Calculated properties

Calculations on tetragonal FeNb5 (P4/mmm, no. 123) with PET-OMat-S (machine-learned potential) yield a bulk modulus of 183 GPa.